First-principles data

crystal, system, functional, remark, result
reconstructed clean monoclinic HfO2(001) after O → 2 F replacement at a density of 11.4 per nm², "recoil ejection of HfF from the surface, Hf at z_top − 1.41 Å (z_top = highest atom), HfF kicked as one unit along the outward normal with its shared ligands, bonded to the surface via 3 Hf-O, 3 Hf-F and 1 F-Hf, A = 1.06 nm², T = 0 K, 22.13 eV recoil, single trajectory, fragment = kicked atoms + ligands that went with them − any that came off", r2SCAN molecular dynamics, "may be off, as the trajectory didn't conserve energy well", kinetic energy associated with the fragment's normal velocity at 313.66 fs 2.00 eV; kinetic energy associated with the fragment's normal velocity at 351 fs 2.21 eV
pristine Si(100) in the p(2×2) buckled-dimer reconstruction after an uptake of 8.5 Br atoms nm⁻², "recoil ejection of Br from the surface, kick along the outward normal to the Br atom, which has 1 Br-Si bond to the surface and is outermost, 1.18 nm² cell at 0 K, one trajectory after a recoil of 3.668 eV, the departing fragment being the kicked atoms with any ligands that hung on them, less any that have broken away", r2SCAN molecular dynamics, -, kinetic energy associated with the fragment's normal velocity at 17.47 fs 3.11 eV; kinetic energy associated with the fragment's normal velocity at 38.66 fs 2.04 eV; kinetic energy associated with the fragment's normal velocity at 66.48 fs 0.89 eV; kinetic energy associated with the fragment's normal velocity at 126.1 fs 0.03 eV; kinetic energy associated with the fragment's normal velocity at 233.42 fs 0.45 eV; kinetic energy associated with the fragment's normal velocity at 281.12 fs 0.27 eV